Simulation summary

Q: What does ωB97M-V//ωB97X-D3(BJ) give for gaseous WH3Cl2?
A: The spin multiplicity of the ground state is 2.

Q: What does ωB97M-V//ωB97X-D3(BJ) give for gaseous Fe(CO)4(PMe3)⁺ (cation of: tetracarbonyl(trimethylphosphine)iron)?
A: The ground-state spin multiplicity (2S + 1) is 2.

Q: What does ωB97M-V//ωB97X-D3(BJ) give for gaseous Ni(SiCl3)Cp (remark: a ground state's spin is unsure)?
A: The spin multiplicity of the ground state is 3.

Q: What does ωB97M-V//ωB97X-D3(BJ) give for gaseous VCl3(NiPr2)⁻ (anion of: trichloro(diisopropylamido)vanadium)?
A: The ground-state spin multiplicity (2S + 1) is 3.